Computed values

Q: What does r2SCAN+U shifted to the HSE06 gap give for MnCr2Ti3(PO4)6 in #1?
A: The 589 nm refractive index along an indicatrix axis inclined at 57° to a is 1.50, the refractive index at 589 nm for light polarized at 15° to b is 1.82 and the principal refractive index at 589 nm (axis inclined 27° to c) is 1.84.

Q: What does DFT-r2SCAN give for KYC8O8 in P4/mcc?
A: The C11 is 70.7 GPa, the C12 is 17.2 GPa, the C13 is 42.3 GPa, the C33 is 144 GPa, the C44 is 43.6 GPa and the C66 is 23.5 GPa.

Q: What does r2SCAN+rVV10 give for Ac2Ni2Br in #166?
A: The plasma frequency is 2.42 eV, the Fermi velocity vF (rms) is 2.80 ×10⁵ m/s, the electrical resistivity times electron MFP is 25.8 ×10⁻¹⁶ Ω m², the minimum plasma frequency is 1.36 eV, the ħω_p (max) is 2.80 eV and the product of resistivity and electron mean free path along the most favourable axis is 19.5 ×10⁻¹⁶ Ω m².

Q: What does r2SCAN+rVV10 give for Tl3Tm3NpS8 in R-3m?
A: The DOS effective mass md* of the conduction band is 7.7 m₀, the effective conduction band density of states (300 K) is 5.3e+20 cm^-3, the E(next same-spin CB) − E(lowest CB) is 0.03 eV, the hole effective mass mh* is 0.41 m₀, the DOS effective mass m*_DOS (holes) is 0.48 m₀ and the effective density of states in the valence band at 300 K is 8.4e+18 cm^-3.